Calculated properties

Ru (ruthenium metal) (space group Fm-3m, no. 225), in compression along [100], other stresses relaxed | DFT (r2SCAN) (remark: run without spin, though a magnetic state lies lower at the highest stress) | volume change (at 0.8% compressive strain) -0.3 % | volume change (at 2% compressive strain) -0.7 % | volume change (at 4% compressive strain) -1.3 % | volume change (at 6% compressive strain) -2.0 % | volume change (at 8% compressive strain) -2.5 %